Calculated properties

crystal  symmetry  case  theory  remark  result
Pd6CuAuIn2  P-1  +1.6% biaxial strain in the (001) plane, other dimensions held  r2SCAN  -  mean nearest-neighbor separation 2.726 Å; shortest Cu–neighbor distance in the first coordination shell 2.678 Å; longest Cu–neighbour distance in the first coordination sphere 3.087 Å
BiTe2Cl4  P-1, No. 2  lattice fixed to that of BiTe2Br4  HSE06+D3  -  mean nearest-neighbor separation 2.669 Å; mean radius of the first coordination shell around the chlorine site 2.742 Å
Ca2WSeO8  P2/c, No. 13  +2.25% strain along the [100] axis, no transverse cell relaxation  HSE06  -  mean nearest-neighbor separation 1.839 Å; shortest O–neighbor distance in the first coordination shell 1.649 Å; longest O–neighbour distance in the first coordination sphere 1.787 Å
V5Se2  I4/mmm  +3% shear strain between [100] and [001]  r²SCAN+D3(BJ)  -  mean nearest-neighbor separation 2.529 Å; shortest Se–neighbor distance in the first coordination shell 2.493 Å; longest Se–neighbour distance in the first coordination sphere 2.628 Å
Cd5Zn2Se7  R3m, No. 160  +1.5% equibiaxial strain in (0001), other strain components zero  HSE06  -  mean nearest-neighbor separation 2.598 Å; shortest Se–neighbor distance in the first coordination shell 2.476 Å; longest Se–neighbour distance in the first coordination sphere 2.677 Å
β-oxygen (O)  -  +2% equibiaxial strain in (0001), other strain components zero  HSE06+D3  doubtful: two programs disagree under rVV10  mean nearest-neighbor separation 1.210 Å; shortest O–neighbor distance in the first coordination shell 1.210 Å; longest O–neighbour distance in the first coordination sphere 1.210 Å
Fr2PtF6  Fm-3m, No. 225  lattice fixed to that of Fr2NiF6  HSE06  -  mean nearest-neighbor separation 2.237 Å; ⟨d⟩ from the Pt site to its 6 NNs 1.943 Å
Co3Al2  R-3m, No. 166  +1.6% strain along the [0001] axis, no transverse cell relaxation  r2SCAN  -  mean nearest-neighbor separation 2.471 Å; shortest Al–neighbor distance in the first coordination shell 2.475 Å; longest Al–neighbour distance in the first coordination sphere 2.616 Å
Hf5TiRh8In2  P2/m, No. 10  +2.4% equibiaxial strain in (100), other strain components zero  r2SCAN  -  mean nearest-neighbor separation 2.689 Å; shortest In–neighbor distance in the first coordination shell 2.797 Å; longest In–neighbour distance in the first coordination sphere 3.363 Å
SrZrSb2  R-3m, No. 166  lattice fixed to that of SrTiSb2  r2SCAN  -  mean nearest-neighbor separation 2.991 Å; ⟨d⟩ from the Zr site to its 6 NNs 2.917 Å
CsNaBr2  P4/nmm  on the lattice of CsAgBr2  PBEsol  -  mean nearest-neighbor separation 2.896 Å; ⟨d⟩ from the Na site to its 5 NNs 2.758 Å
AlPb2TaO6  I4/m, No. 87  lattice fixed to that of ScPb2TaO6  PBEsol  -  mean nearest-neighbor separation 2.173 Å; ⟨d⟩ from the Al site to its 6 NNs 2.009 Å
NbAs  I41md, No. 109  applied [001]–[110] shear of +3.38%  r2SCAN  -  mean nearest-neighbor separation 2.608 Å; shortest Nb–neighbor distance in the first coordination shell 2.608 Å; longest Nb–neighbour distance in the first coordination sphere 2.645 Å
NbMoS4  R3m, No. 160  applied [11-20]–[1-100] shear of +3%  r²SCAN+D3(BJ)  -  mean nearest-neighbor separation 2.424 Å; shortest Mo–neighbor distance in the first coordination shell 2.405 Å; longest Mo–neighbour distance in the first coordination sphere 2.432 Å
Sc4CoCu3  P4/mmm, No. 123  -3.6% equibiaxial strain in (001), other strain components zero  PBEsol  -  mean nearest-neighbor separation 2.677 Å; shortest Co–neighbor distance in the first coordination shell 2.627 Å; longest Co–neighbour distance in the first coordination sphere 2.627 Å
Sb5BP6  C2/m  on the lattice of In5BP6  PBEsol  -  mean nearest-neighbor separation 2.439 Å; mean radius of the first coordination shell around the antimony site 2.745 Å
Au4Sc4TeSe7  Pm  on the lattice of Au4In4TeSe7  PBEsol  -  mean nearest-neighbor separation 2.514 Å; ⟨d⟩ from the Sc site to its 4 NNs 2.648 Å
V2PdSi2  P4/mbm, No. 127  -2.25% equibiaxial strain in (001), other strain components zero  r2SCAN  -  mean nearest-neighbor separation 2.360 Å; shortest Pd–neighbor distance in the first coordination shell 2.394 Å; longest Pd–neighbour distance in the first coordination sphere 2.394 Å
MnPt7  I4/mmm, No. 139  lattice fixed to that of TiPt7  r2SCAN  -  mean nearest-neighbor separation 2.754 Å; ⟨d⟩ from the Mn site to its 12 NNs 2.759 Å
NaAuTe2  C2/m  +2% biaxial strain in the (001) plane, other dimensions held  r2SCAN  -  mean nearest-neighbor separation 2.858 Å; shortest Au–neighbor distance in the first coordination shell 2.707 Å; longest Au–neighbour distance in the first coordination sphere 2.707 Å
VCo3  P63/mmc, No. 194  +3% equibiaxial strain in (0001), other strain components zero  r2SCAN  -  mean nearest-neighbor separation 2.458 Å; shortest V–neighbor distance in the first coordination shell 2.447 Å; longest V–neighbour distance in the first coordination sphere 2.537 Å
1T-VTe2  P-3m1, No. 164  +1% strain along the [0001] axis, no transverse cell relaxation  rev-vdW-DF2  -  mean nearest-neighbor separation 2.697 Å; shortest Te–neighbor distance in the first coordination shell 2.697 Å; longest Te–neighbour distance in the first coordination sphere 2.697 Å
fcc Ir  Fm-3m  +3% biaxial strain in the (110) plane, other dimensions held  r2SCAN  -  mean nearest-neighbor separation 2.724 Å; shortest Ir–neighbor distance in the first coordination shell 2.724 Å; longest Ir–neighbour distance in the first coordination sphere 2.806 Å
Bi2S3  P31c  +1.6% biaxial strain in the (0001) plane, other dimensions held  HSE06  -  mean nearest-neighbor separation 2.548 Å; shortest S–neighbor distance in the first coordination shell 2.519 Å; longest S–neighbour distance in the first coordination sphere 2.965 Å